We ran rev-vdW-DF2 on AlH(CH3)* on Al-terminated θ-CuAl2(001) with 2.2 dmap/nm² (1.83 nm² cell, dmap: 1-dimethylamino-2-propoxide) (remark: the surface itself rearranges) and found that its work-function difference between the surface with and without the adsorbate is 0.12 eV and its highest unscaled harmonic adsorbate frequency ω_max is 2998 1/cm.
When Si2Cl6 on an otherwise clean Al(111) surface (0.91 intact molecules per nm²) is calculated with r2SCAN+rVV10 (remark: partly dissociated, with a bond stretched by over 18%; at best metastable, as a reacted form is lower in r2SCAN+rVV10), the ΔΦ_ads is 0.70 eV.